According to hybrid DFT (HSE06), Mg4SnSiO8 (F-43m, #216) has a calculated widest gap near the Fermi level of 5.030 eV and a calculated gap between filled and empty levels of 5.030 eV. At the MACE-MPA-0 (machine-learned potential) level, a neutral Ge(i) center in Si6Ge5Sn (P3m1, #156) (36-atom cell, chemical potentials of the pure elements) shows a formation energy of 2.03 eV. At the DFT (PBE) level, Bi substituting for Sr in tetragonal SrHfO3 (I4/mcm) (1 in 8) shows a substitution energy of 6.26 eV. At the DFT (r2SCAN) level, a (010)-oriented monoclinic Bi2Pd surface (film 8.7 angstroms in thickness) (remark: doubtful: it includes the strain energy of another functional's geometry) shows a surface energy of 0.64 J/m². According to RPBE, a freestanding sheet of Zr4Te3SSe4 (remark: doubtful: it includes the strain energy of another functional's geometry) has a formation energy of -1.19 eV per atom. According to DFT (PBEsol), a (110)-oriented antifluorite Li2Te surface (film 11.5 angstroms in thickness) has an ionization energy of 5.10 eV. According to MACE-MPA-0 (machine-learned potential), Fe8PbSbAs2 (I4mm, #107) has a formation energy of 0.14 eV per atom. According to HSE06@PBE, a (001)-oriented Mg2ZnO3 surface (Immm, #71) (film 9.1 angstroms in thickness) has an electron affinity of 2.81 eV. According to GLLB-SC, a freestanding sheet of Mo4TeSeS6 has a calculated band gap of 2.28 eV. According to rev-vdW-DF2, a freestanding sheet of SnSb2Te4 (R-3m, #166) (1-layer-thick film) has a mean distance to the nearest neighbour of 3.066 Å, a height between the outermost atoms of 11.15 Å and a lattice constant a of 4.331 Å. At the DFT (r2SCAN) level, a neutral Cu interstitial in hexagonal CsMgCl3 (P63/mmc) (30-atom cell) shows a net spin moment of the cell of 0.999 μB and a largest spin moment on one atom of 0.281 μB. At the DFT (PBEsol) level, zinc blende MgSe shows a mean electronic relative permittivity of 4.731, a long-wavelength refractive index (mean over directions) of 2.175 and a birefringence (extraordinary less ordinary index) of 0.000. When MgSe (rock salt, Fm-3m) is measured, the refractive index is 2.44 (at 589 nm). When MgSe (rock-salt, Fm-3m) is measured, the electronic permittivity is 5.95.